{"compound": "vanadium trifluoride oxide", "space_group": "P2₁/c", "system": "(001)-oriented surface, terminated by F over O, from the bulk band edges", "method": "r²SCAN+rVV10", "CBM depth below vacuum [eV]": 6.39}
{"compound": "Ba₃Mn₂PtO₉", "space_group": "R3̄m", "system": "(101̄1)-oriented surface, terminated by BaO over Ba, from the bulk band edges", "method": "r²SCAN+U", "CBM depth below vacuum [eV]": 1.74}
{"compound": "YAM (yttrium aluminium monoclinic)", "system": "(001)-oriented surface, terminated by O over O and Y, from the bulk band edges", "method": "hybrid DFT (HSE06)", "CBM depth below vacuum [eV]": 1.14}
{"compound": "CaReO4Cl·2H2O", "space_group": "Cmcm", "system": "(001) surface, ending in 2 H over 2 O, from the bulk band edges", "method": "hybrid DFT (HSE06)", "CBM depth below vacuum [eV]": 3.41}
{"compound": "(NH4)2PaF7", "space_group": "P21/c", "system": "(100) surface, ending in H over half a plane of H2F2 and N, from the bulk band edges", "method": "r²SCAN+rVV10", "CBM depth below vacuum [eV]": 3.74}
{"compound": "CoSn(BO₃)₂", "space_group": "R3̄", "system": "(011̄2)-oriented surface, terminated by a half layer of B₂O₂ over 2 O, from the bulk band edges", "method": "r²SCAN+U", "CBM depth below vacuum [eV]": 4.17}
{"compound": "ZrSi₂O₆", "space_group": "C2/c", "system": "(100)-oriented surface, terminated by 2 O over Si and O, from the bulk band edges", "method": "DFT (r2SCAN)", "CBM depth below vacuum [eV]": 3.17}
{"compound": "C₂H₂AgClN₂S₂", "space_group": "P2₁2₁2₁", "system": "(010)-oriented surface, terminated by H over S, N and C, from the bulk band edges", "method": "hybrid DFT (HSE06)", "CBM depth below vacuum [eV]": 2.63}
{"compound": "wolframite-type manganese(II) molybdate", "system": "(001)-oriented surface, terminated by O over O and MnMo, from the bulk band edges", "method": "r²SCAN+U", "CBM depth below vacuum [eV]": 5.01}
{"compound": "AgPtF₅", "space_group": "C2/c", "system": "(010)-oriented surface, terminated by 2 F over Ag, from the bulk band edges", "method": "hybrid DFT (HSE06)", "CBM depth below vacuum [eV]": 6.40}
{"compound": "Sr(H2PO2)2", "space_group": "C2/c", "system": "(001) surface, ending in HO over O, from the bulk band edges", "method": "r²SCAN+rVV10", "CBM depth below vacuum [eV]": 1.41}
{"compound": "brownmillerite Sr2In2O5", "space_group": "Ima2", "system": "(010) surface, ending in half a plane of O over O, from the bulk band edges", "method": "hybrid DFT (HSE06)", "CBM depth below vacuum [eV]": 4.12}
{"compound": "barium tetragermanate", "space_group": "P321", "system": "(101̄0)-oriented surface, terminated by O over GeO, from the bulk band edges", "method": "DFT (r2SCAN)", "CBM depth below vacuum [eV]": 4.38}
{"compound": "LuMoO₄Br", "space_group": "P1̄", "system": "(010)-oriented surface, terminated by OBr over LuO, from the bulk band edges", "method": "hybrid DFT (HSE06)", "CBM depth below vacuum [eV]": 4.25}
{"compound": "manganese gallium oxide", "space_group": "Fd3̄m", "system": "(100)-oriented surface, terminated by a half layer of Mn over 2 O, from the bulk band edges", "method": "hybrid DFT (HSE06)", "CBM depth below vacuum [eV]": 2.78}
{"compound": "CdZnSi2As4", "space_group": "I-4", "system": "(001) surface, ending in half a plane of As over ZnSi, from the bulk band edges", "method": "hybrid DFT (HSE06)", "CBM depth below vacuum [eV]": 4.00}